With transition-state theory on HSE06-D3(BJ)//r²SCAN+rVV10, we obtain for the etch step (*CH2)SiF(CH3)2 + HF(g) + H2O(g) → *CH3 + H2O(g) + SiF2(CH3)2(g) (HF breaking the last Si-C back bond, with H2O as the proton's relay) on OH-terminated SiO<sub>2</sub>(101) (α-cristobalite, single silanols, 4.9 OH nm⁻²) (computational cell spanning 1.63 nm² in the surface plane) (remark: r2SCAN+rVV10 missed its lab check on barriers) a log10 of the rate constant in s⁻¹ for passage from the adsorbed state through the TS at 25 °C of -21.9, a log10 of the rate constant in s⁻¹ for passage from the adsorbed state through the TS at 250 °C of -7.3 and a log10 of the rate constant in s⁻¹ for passage from the adsorbed state through the TS at 600 °C of 0.5.